First-principles data

When rhombohedral CGaNb₂ (No. 166) is calculated with r²SCAN+rVV10, the volume per atom is 14.5 Å3/atom.
When tetragonal B₂HfNi₂ (No. 139) is calculated with HSE12+SOC, the calculated band gap Eg is 0.00 eV.
We ran PET-OMat-S (machine-learned potential) on Sc2Zn4AlGa3 (C222) and found that its E_f is -0.27 eV per atom.
We ran PBEsol on tetragonal ordered Mg₀.₇₅Hg₀.₂₅O (No. 123) and found that its elastic tensor component C33 is 170.9 GPa, its elastic tensor component C44 is 61.04 GPa, its νH is 0.317, its polycrystalline P-wave velocity is 5.908 km/s, its polycrystalline shear wave velocity is 3.055 km/s and its Debye temperature derived from elastic moduli is 457.0 K.
When orthorhombic NbRu₂Ta₃W₂ (No. 25) is calculated with r²SCAN, the density of states within about 0.2 eV of the Fermi energy is 0.362 states/eV per atom.
When tetragonal K₂Na₂STe (No. 99) is calculated with HSE06, the calculated band gap Eg is 2.81 eV.
When orthorhombic Ag₃Cu₅ (No. 65) is calculated with HISS, the calculated band gap Eg is 0.00 eV.
We ran LDA on SbInSe3 (P21/m) (remark: doubtful: the gap is so narrow that the bands may be inverted) and found that its electron effective mass is 0.15 mₑ.
When trigonal ordered ReS₁.₂₅Se₀.₇₅ (No. 156) is calculated with LDA (remark: doubtful: it includes the strain energy of another functional's geometry), the E_f is -0.28 eV per atom.
We ran SCAN+rVV10 on hexagonal HfNi₆Sn (No. 187) and found that its density of states within about 0.2 eV of the Fermi energy is 0.451 states/eV per atom.
When cubic ordered Sn₀.₅Ge₀.₅ (No. 216) is calculated with TM, the volume per atom is 28.2 Å3/atom.
When rhombohedral ILiMn₂O₆ (No. 146) is calculated with WC, the magnetization M is 0.20 μ_B/atom.